Within r²SCAN, MgAuGa (space group F$\bar{4}$3m, no. 216) is found to have an interband ε2 (3 eV) of 2.8 and an interband ε2 (5 eV) of 4.1.

NiRuAl$_2$ (space group P4/mmm, no. 123) was studied in r²SCAN, where its absorption of a small sphere in water (400 to 700 nm) equals 21 μm²/μm³ and its absorption of a small sphere in water (700 to 1350 nm) equals 6.7 μm²/μm³.